[DFT-PBEsol] AgLa2Si in P21/m, no. 11, neutral lanthanum-on-silver antisite defect, 32 atoms per supercell, pure elements as reference: energy of formation = 0.55 eV
[DFT (r2SCAN)] Pt3Hf5 in I4/mcm, no. 140, neutral hafnium vacancy (4-fold site), hafnium-rich, 32 atoms/cell: energy of formation = 1.51 eV
[hybrid DFT (HSE06)] InMn7N2 in P4/mmm, no. 123, neutral nitrogen vacancy, 40 atoms per supercell, pure elements as reference (remark: doubtful: it includes the strain energy of another functional's geometry): energy of formation = 1.14 eV
[hybrid DFT (HSE06)] InMg3 in P63/mmc, no. 194, neutral magnesium-on-indium antisite defect, indium-rich, 24 atoms/cell (remark: doubtful: it includes the strain energy of another functional's geometry): energy of formation = 0.61 eV
[hybrid DFT (HSE06)] Ga3In4Te6Se in P-1, no. 2, neutral tellurium vacancy (next to 2 Ga and 4 In), 28 atoms per supercell, pure elements as reference (remark: doubtful: it includes the strain energy of another functional's geometry): energy of formation = 0.93 eV
[DFT-PBEsol] PdCo4Zr in F-43m, no. 216, neutral zirconium-on-palladium antisite defect, 24 atoms per supercell, pure elements as reference: energy of formation = -0.81 eV
[DFT (r2SCAN)] TaV5C6 in C2/m, neutral C vacancy (site 2 of 2), 36-atom cell, from the pure elements: energy of formation = -0.21 eV
[hybrid DFT (HSE06)] ZnPt6Sb in P4/mmm, no. 123, neutral carbon in an interstitial position, 32 atoms per supercell, pure elements as reference (remark: doubtful: it includes the strain energy of another functional's geometry): energy of formation = 2.20 eV
[DFT-PBEsol] NbMoO4 in I-4m2, neutral Mo vacancy, 30-atom cell, from the pure elements: energy of formation = 1.79 eV
[DFT (r2SCAN)] BiIn10Au4 in P-1, no. 2, neutral boron in an interstitial position, 30 atoms per supercell, pure elements as reference: energy of formation = 2.44 eV
[HSE06+D3(BJ)] BiSc2SbTe6 in Cm, no. 8, neutral scandium vacancy (site 1 of 2), 30 atoms per supercell, pure elements as reference (remark: doubtful: it includes the strain energy of another functional's geometry): energy of formation = 6.01 eV
[DFT (r2SCAN)] SnCs2Cl4Br2 in I4/mmm, no. 139, neutral chlorine self-interstitial, 36 atoms per supercell, pure elements as reference: energy of formation = 1.33 eV
[MACE-MPA-0 (machine-learned potential)] Sn3Pd4LaBa2 in P-4m2, no. 115, neutral palladium vacancy (site 3 of 3), 30 atoms per supercell, pure elements as reference: energy of formation = 1.55 eV
[SG4] Au15Pt in P-6m2, no. 187, neutral nitrogen in an interstitial position, gold-rich, 32 atoms/cell (remark: doubtful: it includes the strain energy of another functional's geometry): energy of formation = 3.31 eV
[DFT (r2SCAN)] Sn2TaBa3O9 in P2/m, no. 10, neutral oxygen vacancy (site 1 of 4), 30 atoms per supercell, pure elements as reference: energy of formation = 2.44 eV
[DFT (r2SCAN)] HgCd2S2Se in I-4m2, no. 119, neutral selenium-on-sulfur antisite defect, 30 atoms per supercell, pure elements as reference: energy of formation = 0.02 eV
[r2SCAN+SOC] BiPd2Ba5 in Fmmm, no. 69, neutral bismuth-on-palladium antisite defect, 32 atoms per supercell, pure elements as reference (remark: doubtful: it includes the strain energy of another functional's geometry): energy of formation = -1.46 eV
[r2SCAN-L] BaFe2Al9 in P6/mmm, neutral Al-on-Fe antisite, 24-atom cell, from the pure elements (remark: doubtful: it includes the strain energy of another functional's geometry): energy of formation = 1.98 eV
[PET-OMAD-S (machine-learned potential)] NbTa3Ti4C8 in P-1, no. 2, neutral titanium-on-tantalum antisite defect (site 1 of 2), 32 atoms per supercell, pure elements as reference: energy of formation = -0.47 eV
[DFT (r2SCAN)] Zn3Cd5S7Te in Cm, no. 8, neutral sulfur vacancy (site 5 of 5), 32 atoms per supercell, pure elements as reference: energy of formation = 2.88 eV
[DFT (LDA)] Sr3TaTi2O9 in P-3m1, neutral O vacancy (next to 2 Ti), 30-atom cell, from the pure elements (remark: doubtful: it includes the strain energy of another functional's geometry): energy of formation = 6.82 eV
[MACE-MPA-0 (machine-learned potential)] Hf2FePdCu2Al2 in Pmm2, neutral Cu-on-Hf antisite, 32-atom cell, from the pure elements: energy of formation = 1.36 eV
[r2SCAN+SOC] Ta4WC2N3 in P3m1, neutral C interstitial, 40-atom cell, from the pure elements (remark: doubtful: it includes the strain energy of another functional's geometry): energy of formation = 5.45 eV
[DFT (r2SCAN)] BiCa in P4/mmm, no. 123, neutral bismuth self-interstitial, bismuth-rich, 32 atoms/cell (remark: doubtful): energy of formation = 1.55 eV
[PET-OMat-S (machine-learned potential)] Pd5Sn in Cmmm, neutral Sn-on-Pd antisite (site 1 of 3), 36-atom cell, Pd-rich: energy of formation = 1.78 eV
[hybrid DFT (HSE06)] Y2La2O in P4/mmm, no. 123, neutral yttrium-on-lanthanum antisite defect, 30 atoms per supercell, pure elements as reference (remark: doubtful: it includes the strain energy of another functional's geometry): energy of formation = 0.28 eV
[hybrid DFT (HSE06)] SnPd8Pt2 in P-1, no. 2, neutral platinum vacancy, 33 atoms per supercell, pure elements as reference (remark: doubtful: it includes the strain energy of another functional's geometry): energy of formation = 1.53 eV
[r2SCAN+SOC] Pd6CuBi in P4/mmm, neutral Pd-on-Bi antisite, 32-atom cell, from the pure elements (remark: doubtful: it includes the strain energy of another functional's geometry): energy of formation = 0.62 eV
[AM05] NbTaMgBa3O9 in P3m1, no. 156, neutral barium self-interstitial, 30 atoms per supercell, pure elements as reference (remark: doubtful: it includes the strain energy of another functional's geometry): energy of formation = 7.15 eV
[hybrid DFT (HSE06)] BeCdSSe in P3m1, neutral S interstitial, 36-atom cell, from the pure elements (remark: doubtful: it includes the strain energy of another functional's geometry): energy of formation = 0.00 eV
[r2SCAN+D3(BJ)] HfTeHI in R3m, no. 160, neutral iodine-on-tellurium antisite defect, 28 atoms per supercell, pure elements as reference: energy of formation = 0.74 eV
[r2SCAN+rVV10] BaN3Cl in P21/m, no. 11, neutral nitrogen-on-chlorine antisite defect, 30 atoms per supercell, pure elements as reference: energy of formation = 6.73 eV